Computed values

Calculations on a gallium atom occupying a silicon lattice site neighboring lithium in an interstitial position in alpha-quartz SiO2 in P3221 (minimum-energy configuration at every charge state) with HSE06 hybrid DFT (remark: the supercell may bias an open shell's anisotropy; not checked against measurements) yield a min eig(Pij), elastic dipole tensor, q = +1, EF − E_VBM = 0 (positive for expansion) of -1.2 eV, a middle principal elastic dipole moment at charge +1, Fermi level at VBM (sign convention: positive expands the crystal) of 3.2 eV and a largest elastic dipole eigenvalue at charge +1, Fermi energy at the valence-band maximum (positive if the lattice expands) of 5.6 eV.

Calculations on the SiH3SiH2SiH2 adsorbate on a tetragonal WSi2(112) slab with Si termination and a pre-existing Br adlayer of 6.4 atoms nm⁻² (1.24 nm² surface supercell) with rev-vdW-DF2 (remark: the surface itself rearranges; the layer rearranges into a lower form than its reference) yield a net Bader charge of the adsorbate of -0.20 e, a ΔWF on adsorption of -0.43 eV and an upper end of the adsorbate's harmonic vibrational spectrum of 2184 cm⁻¹.

With rev-vdW-DF2, we obtain for the atomic H adsorbate on the W(100) slab (1.2 H atoms per nm², energetically preferred site) a maximum host-atom displacement Δr_max of 0.43 Å and an energy cost of distorting the host lattice of 0.07 eV.

Calculations on interstitial Fe in zinc-blende GaAs in F-43m (charge +1, spin 3/2, about C3v symmetry) with r2SCAN on HSE06 geometries yield a spin population summed over all As atoms of 0.10 electrons, a spin population summed over all Fe atoms of 2.84 electrons and a spin population summed over all Ga atoms of 0.06 electrons.

Calculations on a phosphorus atom occupying a silicon lattice site neighboring hydrogen in an interstitial position in 3C-SiC in F-43m (3C polytype, charge +1, spin 1/2, about C3v symmetry, nucleus: Si with 4 C at 1.86 to 1.92 Å, 2.66 Å from the atom with the most spin, mean of 3 alike) with PBEsol on HSE06 geometries (remark: this charge is never the stable one; the isotropic part lacks core polarization) yield a ²⁹Si Fermi contact term of -32.1 MHz and a ²⁹Si anisotropic hyperfine parameter b (with A∥ = a + 2b) of -0.95 MHz.

Calculations on H diffusion along the coincidence interface of Rh(111) with β-Si3N4(0001) (matched at 25:3 surface cells, rotated by 30°, Si3N4 strained by 2% and 2%) with RPBE (remark: the same calculation in r2SCAN missed its lab check; an idealized interface) yield a Q along [-101] (formation + migration) of 0.77 eV, a Q along [1-21] (formation + migration) of 0.77 eV, an activation energy in the easiest direction minus the bulk value of 0.40 eV and a Qgb − Qv + E_seg (minimum over directions, E_seg < 0 for segregation) of -0.36 eV.

Calculations on interstitial Au in Aurivillius-phase SrBi2Ta2O9 in Cmc21 (in the growth that favours it most, with chemical potentials relative to the elements of 0 eV for Au) with r2SCAN with HSE06 band edges (remark: a lower state may be missing; not checked against measurements) yield a formation energy with the Fermi level at midgap of 2.59 eV.

Calculations on the reaction Al(CH3)Cl* → AlCl* + CH3* on Al-terminated D023-ZrAl3(110) with RPBE//rev-vdW-DF2 yield an energy barrier for the surface reaction from the adsorbed initial state of 0.41 eV.

With r2SCAN molecular dynamics, we obtain for the O primary knock-on atom (PKA) in HfO2 (monoclinic baddeleyite, a < b < c, β = 99°, bonded to 4 Hf, 192-atom supercell at 0 K, recoil along [-0.2 -0.29 -1], 33° from pointing at a bonded neighbour, impact parameter 0.9 Å to the O atom 2.5 Å ahead) a max. KE of any other atom (E_PKA = 11.9 eV) of 2.1 eV, a max. KE of any other atom (E_PKA = 17.2 eV) of 3.4 eV, a max. KE of any other atom (E_PKA = 20.6 eV) of 4.0 eV, a max. KE of any other atom (E_PKA = 24.8 eV) of 4.0 eV, a max. KE of any other atom (E_PKA = 29.7 eV) of 4.5 eV and a max. KE of any other atom (E_PKA = 35.7 eV) of 7.7 eV.

With a mean-field microkinetic model on rev-vdW-DF2 (worse than guessing on published processes), we obtain for thermal ALD of Ni2Al3 on Al-terminated Ni2Al3(10-11) from Ni(tmeda)Cl2, then AlH3(N(CH3)3) (doses: 10 Pa for 2 s then 100 Pa for 10 s, with 5 s purges, tmeda: tetramethylethylenediamine) (remark: this model missed its lab check; the precursor already loosens a ligand as it lands; the model has no sink for the precursor's carbon, so any that stays limits growth; some by-products' volatility is assumed; by-products leave only because the model's crowding weakens their binding; unlimited, CVD-like growth from an endless supply of gas, off the film's composition, with solid C favoured; the amount may depend on the film's assumed reach; the co-reactant alone keeps depositing its own metal) a net Al growth per cycle at 300 °C of 1.2e+07 atoms/nm² and a net Ni growth per cycle at 300 °C of 34 atoms/nm².

Calculations on an In atom (bonded to 6 O; 2.55 Å from the defect) at interstitial H (charge +1; as a hydroxyl; nearest metals In at 2.5 Å, In at 2.6 Å, In at 2.8 Å, Ga at 2.8 Å and In at 3.1 Å) in amorphous In-Ga oxide (In:Ga = 2:1) with HSE06 on r2SCAN geometries (remark: such values missed their lab check, which had only other elements; a learned potential made the glass) yield a quadrupole coupling constant C_Q of ¹¹⁵In of 118 MHz.

Calculations on the reaction Ni(tfac)2* + 2 H* (on O) → Ni vacancy holding 2 H + Ni(tfac)2(g) (tfac = trifluoroacetylacetonate) at a top Ni atom (originally bonded to 5 O) on clean NiO(100) surface (surface unit cell of 1.38 nm²) with ωB97M-V//r2SCAN+rVV10 (remark: not checked against measurements; another spin state is close in energy; crowded by its periodic images) yield a desorption energy of the volatile etch product of 3.42 eV.

With HISS, we obtain for chlorine substituting for oxygen in amorphous gallium zinc oxide with Ga:Zn = 2:1 (O site, d(O–Ga) = 1.82, 1.84 Å and d(O–Zn) = 1.95 Å in the pristine structure, EF = E_CBM, chemical potentials from ½Cl2 and ½O2) (remark: a learned potential made the glass; not checked against measurements; one site in one model) an E_form, charge state +1 of 2.94 eV.

With r2SCAN meta-GGA, we obtain for ZnSe (F-43m) with Al on 3.12% of the Zn sites (6.9×10²⁰ cm⁻³) (periodic array of neutral dopants, at the undoped r2SCAN lattice) (remark: not checked against measurements) a SOC correction to EF − EC in a rigid-band model of the pristine host at equal electron density of 0.002 eV.

With PBEsol on r2SCAN+rVV10 geometries, we obtain for an orthorhombic (Pca2_1) Hf0.5Zr0.5O2(001) ferroelectric capacitor with W(110) electrodes at zero bias (8 cation planes thick, ordered alloy, bcc W strained to fit the film, abrupt single-domain model, polarization counted from cubic fluorite, with Ti in place of the metal of the electrode's first plane at its top interface, at the bottom electrode) (remark: the same calculation in r2SCAN+rVV10 missed its lab check; a band edge is near the Fermi level in r2SCAN+rVV10, so carriers may spill into the film; electrons in the film probably pin an interface's barrier; includes any change in the interface's bonding) a change in the interfacial barrier EC − EF on ferroelectric switching (P away from minus toward the electrode) of -0.64 eV.

Calculations on an O atom (bonded to 3 In at 2.07 to 2.25 Å) in a-InGaZnO (In:Ga:Zn = 4:1:1) (non-defective cell, melt-quench realization 6) with HSE06 on r2SCAN geometries (remark: such values missed their lab check; a learned potential made the glass; the sign means little, as η is near 1) yield a ¹⁷O NMR quadrupolar coupling parameter C_Q of 3.20 MHz.

Calculations on an In atom (bonded to 5 O; to 6 O without the defect; 3.64 Å from the defect) at an O vacancy (charge 0; the missing O was bonded to 1 In and 2 Zn; nearest metals Zn at 1.7 Å, In at 1.8 Å, Zn at 2.4 Å, In at 3.5 Å and In at 3.5 Å) in non-crystalline In-Zn oxide of metal composition In:Zn = 2:1 with r2SCAN meta-GGA (remark: not checked against measurements; a learned potential made the glass; includes a lasting rearrangement of the glass; with the core hole its sign may differ) yield an In 1s binding energy shift without final-state effects, relative to the In average in the defect-free film of 0.46 eV and an initial-state In 1s core-level binding energy shift relative to the same atom in the defect-free structure of 0.12 eV.

Calculations on an O dangling bond (backed by one Si) with added F near the interface of SiO2 on Si0.75Ge0.25(001) strained to Si (distance from interface 1 into the amorphous SiO2: 5.4 Å) with r2SCAN meta-GGA (remark: one site in one model; the site was built around H, so may be tight; a lower structure may be missing; the passivant doesn't stay bonded at the defect; the defect moves or rebonds away from this site; not checked against measurements) yield a binding energy Eb referenced to an isolated F atom, positive for a bound state, with the defect charge unchanged at -1 of 2.61 eV, an E_bind(F) (relative to the isolated atom, εF at the VBM of Si0.75Ge0.25, positive if exothermic) of 2.61 eV, a F removal energy referenced to the free atom at EF = (Ec + Ev)/2 of Si0.75Ge0.25 (positive if bound) of 2.61 eV and an Eb vs. free F atom (EF = Ec of Si0.75Ge0.25, > 0 if bound) of 2.61 eV.

With optB88-vdW//rev-vdW-DF2, we obtain for atomic H on mixed-terminated (Al/Co) CoAl(110) precovered with 3.3 N(CH3)2 species per nm² (0.91 nm² surface supercell) (remark: the same calculation in rev-vdW-DF2 missed its lab check on clean surfaces) a formation energy with H2(g) as the reference state of -0.69 eV and an adsorption energy relative to that on the clean surface (positive = destabilized) of -0.01 eV.

Calculations on the gas-phase dissociation GaCl2(iPr-amd)⁻ → GaCl(iPr-amd) + Cl⁻ (iPr-amd: N,N'-diisopropylacetamidinato) with ωB97M-V//ωB97X-D3(BJ) (remark: not checked against measurements) yield an energy change on dissociation at 0 K of 1.28 eV.

With DD-RSH-CAM, we obtain for Li on Ge's site in α-quartz GeO2 in P3121 a nearest-neighbour Li–O distance, charge state +3 of 1.95 Å, a lithium displacement from the lattice site in the +3 charge state of 2.46 Å, a nearest-neighbour Li–O distance, charge state +2 of 1.86 Å, a lithium displacement from the lattice site in the +2 charge state of 2.16 Å, a nearest-neighbour Li–O distance, charge state 0 of 1.74 Å and a lithium displacement from the lattice site in the 0 charge state of 0.12 Å.

Calculations on C on Si's site with added F near the interface of nitrided SiO2 on the polar faces of 4H-SiC (nitrided SiO2/4H-SiC interface 1 (Si face, (0001)), 0.7 Å into the 4H-SiC) with TASK (remark: one site in one model; one charge is only metastable; the same calculation in HSE06 missed its lab check) yield a Fermi level above the 4H-SiC VBM at which charge states +3 and +1 have equal formation energy of -0.84 eV and a Fermi level above the 4H-SiC VBM at which charge states +2 and +1 have equal formation energy of -2.88 eV.

Calculations on wz-AlN:Zn,Ge with 4.17% Zn and 4.17% Ge as percentages of all cation sites (stress-free, single Al44Zn2Ge2N48 special quasirandom structure, collective polarization reversal through the hexagonal-BN-like intermediate) with DFT-LDA (remark: the same calculation in r2SCAN+rVV10 missed its lab check; real films switch at far lower fields) yield an intrinsic coercive field for forward switching, from the steepest slope of the energy path of 30.2 MV/cm and a theoretical intrinsic coercivity from the steepest slope of the polarization-reversal path, backward of 30.4 MV/cm.

Calculations on the reaction AlH2(N(CH3)3)* → AlH(N(CH3)3)* + H* on Al/Cu-terminated η2-CuAl(001) (axes b < c < a) with harmonic transition-state theory on r2SCAN+rVV10//rev-vdW-DF2 (remark: the same calculation in rev-vdW-DF2 missed its lab check on barriers) yield a log₁₀ of the forward rate constant kf (s⁻¹) at 200 °C of 6.3, a log₁₀ of the forward rate constant kf (s⁻¹) at 300 °C of 7.6, a log₁₀ of the forward rate constant kf (s⁻¹) at 400 °C of 8.5 and a log10 kb (s⁻¹ per site, unit coverages) at 300 °C of 9.2.

Calculations on a carbon atom occupying an oxygen lattice site neighboring an yttrium atom occupying a hafnium lattice site in HfZrO4 in Pc (polar orthorhombic phase, Hf and Zr in alternate (001) planes, charge 0, spin 1/2, on the O site with 2 Hf and 2 Zr at a mean 2.19 Å, about C1 symmetry, nucleus: Hf with 6 O at 2.07 to 2.24 Å and 1 C at 2.41 Å, 2.41 Å from the atom with the most spin) with DD-PBE0 on HSE06 geometries (remark: this charge is never the stable one) yield an atomic spin population (Voronoi partitioning) of 0.051 electrons.

Calculations on adsorbed atomic S on the (110) surface of Mo in Im-3m (unreconstructed, with the step along [1-11], on the vicinal (5 4 -1) surface with terraces 11.5 Å wide, one S per 8.1 Å of step, with S at the step, bonded to 2 Mo of the terrace and 1 Mo of the step's foot) with DFT (PBEsol) (remark: not checked against measurements; on a coarse k-mesh; may be a saddle) yield a relative energy ΔE with respect to the preferred site at the step of 0.21 eV.

Calculations on SiH3Cl adsorbed on a Co/Si-terminated CoSi(100) slab already carrying 0.6 iPr-dad per nm² (1.56 nm² cell, iPr-dad: 1,4-diisopropyl-1,4-diazabutadiene) with rev-vdW-DF2 (remark: it may split as it lands) yield a nearest surface Co distance from adsorbate Si of 2.23 Å, a nearest surface Co distance from adsorbate H of 1.53 Å, a nearest surface Co distance from adsorbate Cl of 2.36 Å, a longest Si–H bond in the adsorbed species of 1.85 Å and a length of the Si–Cl bond in the adsorbed state of 2.30 Å.

Calculations on a technetium atom occupying a titanium lattice site in antiferrodistortive SrTiO3 (defect charge +2, electron spin 1/2, point symmetry ~C1) with r2SCAN on HSE06 geometries (remark: some of the distortion may be the host's own) yield a spin population summed over all O atoms of 0.27 electrons, a spin population summed over all Sr atoms of 0.01 electrons, a spin population summed over all Tc atoms of 0.68 electrons and a spin population summed over all Ti atoms of 0.04 electrons.

With RPBE//rev-vdW-DF2, we obtain for the reaction Ru(C6H6)(chd)* → Ru(cyclo[CCHCHCHCHCH])(chd)* + H* on Al-terminated RuAl(100) precovered with 4.3 C2H5 per nm² (1.61 nm² cell, chd: 1,3-cyclohexadiene) (remark: the barrier may be too high, as the path starts above the reactants' lowest state; the barrier may be too low, as DFT didn't follow the whole path) a transition-state energy referenced to the vapor-phase reactant of 4.02 eV and a coverage-induced shift of the transition-state energy from its clean-surface value, both relative to the gas phase of 2.63 eV.

Calculations on the reaction Hf-O + HBr → Hf-Br + H-O of one molecule with one Hf-O bond in amorphous HfSiO4 (at one 1.99 Å bond picked for a low transition state, with the attacked Hf bonded to 5 O, and the leaving O to 1 Si and 1 Hf at an angle of 109° to the bond, at the transition state) with r2SCAN+rVV10 (remark: a learned potential made the glass; the attacked bond doesn't fully break) yield an imaginary frequency ωi of the unstable mode in an otherwise rigid glass of 175 cm⁻¹, a d(Hf–O) between the attacked and leaving atoms of 2.07 Å, a Hf···Br separation of the attacked centre and the guest molecule's Br of 3.09 Å, a distance d(Br–H) between the molecule's Br and the H being transferred of 1.55 Å and an internuclear distance r from the migrating H to the leaving-group O of 1.44 Å.

With r2SCAN meta-GGA, we obtain for an O atom (bonded to 3 In and 1 Zn; 3.93 Å from the defect) at an O vacancy with one H 3.6 Å away (charge -1; as H on metal; the missing O was bonded to 1 In and 3 Zn; the metals nearest to the vacant site are In at 2.0 Å, Zn at 2.1 Å, In at 2.4 Å, In at 2.6 Å and Zn at 3.1 Å) in non-crystalline In-Zn oxide of metal composition In:Zn = 1:1 (remark: not checked against measurements; a learned potential made the glass; it may ionize in a larger cell; metals trap two of the electrons, and in HSE06 such forms are almost never as stable as charge +1; without the cell's charged background, about 0.2 eV higher per unit of positive charge; with the core hole its sign may differ) an O 1s binding energy shift without final-state effects, relative to the O average in the defect-free film of 0.67 eV and an initial-state O 1s core-level binding energy shift relative to the same atom in the defect-free structure of 0.19 eV.

With r2SCAN+rVV10//rev-vdW-DF2, we obtain for the elementary step Ru(acac)3* → Ru(CH3C(O)CHC(CH2)O)(acac)2* + H* on Ru(0001) with 13.2 Al nm⁻² preadsorbed (1.59 nm² cell, acac: acetylacetonate) (remark: the same calculation in rev-vdW-DF2 missed its lab check on clean surfaces' barriers; the surface itself rearranges; the search may have missed a lower arrangement of the layer) an energy barrier for the surface reaction from the adsorbed initial state of 0.64 eV.